First-principles data

Calculations on monoclinic AlNbO4 (space group C2/m) (element: O) with r²SCAN-L yield a mean shielding of ¹⁷O of -65 ppm and a spread of ¹⁷O's shielding between its sites of 360 ppm.